DFT (PBEsol) predicts that Ba2YBiO6 in R-3 has a formation energy of -2.52 eV/atom. DFT (r2SCAN) gives Fe$_{2}$HgRu in #132 a formation energy of 0.29 eV/atom. DFT (r2SCAN) gives AlC$_{2}$NSi$_{2}$ in #156 a formation energy of -0.70 eV/atom. hybrid DFT (HSE06) predicts that FeSbO4 in P2/c has a formation energy of -1.51 eV/atom. DFT (r2SCAN) gives CaPd3N in Pm-3m a formation energy of -0.26 eV/atom. DFT (r2SCAN) predicts that Cs$_{2}$LiS$_{4}$Ta in #5 has a formation energy of -1.51 eV/atom. DFT (r2SCAN) predicts that ZrGa2Ge in Cmcm has a formation energy of -0.46 eV/atom. DFT (r2SCAN) predicts that MnO$_{41}$Ta$_{15}$ in #5 has a formation energy of -2.93 eV/atom. DFT (r2SCAN) gives Be$_{5}$Ge$_{2}$N$_{10}$Si$_{3}$ in #21 a formation energy of -1.14 eV/atom. B3LYP predicts that CaO$_{6}$SrZr$_{2}$ in #148 has a formation energy of -3.60 eV/atom. DFT (r2SCAN) gives Ni5Al4Sn2 in P-3m1 a formation energy of -0.45 eV/atom. DFT (r2SCAN) predicts that B$_{6}$Mo$_{3}$Ni$_{20}$ in #225 has a formation energy of -0.23 eV/atom. DFT (r2SCAN) predicts that Mg16Ti15WO48 in P1 (no spin) has a formation energy of -3.15 eV/atom. DFT (r2SCAN) gives AlCaPd$_{4}$ in #65 a formation energy of -0.73 eV/atom. DFT (r2SCAN) predicts that Al$_{2}$LiRh in #166 has a formation energy of -0.68 eV/atom. r2SCAN+rVV10 predicts that Os2VGe in Fm-3m has a formation energy of -0.13 eV/atom. DFT (r2SCAN) predicts that C$_{7}$Hf$_{4}$Lu$_{2}$OTa$_{2}$ in #166 (without spin polarization) has a formation energy of -1.26 eV/atom. r2SCAN+rVV10 gives Mo$_{4}$PoTe$_{7}$ in #164 a formation energy of -0.26 eV/atom. r2SCAN+rVV10 predicts that AsBa$_{2}$LaS$_{8}$Sr$_{6}$ in #136 has a formation energy of -2.36 eV/atom. DFT (r2SCAN) predicts that CCaHfLaN$_{2}$OY in #129 has a formation energy of -1.83 eV/atom. DFT (r2SCAN) gives BaMgPF in P4/nmm a formation energy of -2.31 eV/atom. DFT (r2SCAN) predicts that Li6Ga5N7 in R3m has a formation energy of -0.59 eV/atom. In experiments on BiSe (P-3m1), the formation enthalpy is -44 kJ/mol, or -0.228 eV/atom (298.15 K, solution calorimetry). r2SCAN+D4 predicts that BiSe in Cmcm has a formation energy of -0.19 eV/atom. DFT (r2SCAN) predicts that Sc3AlC3 in Pnma has a formation energy of -0.60 eV/atom.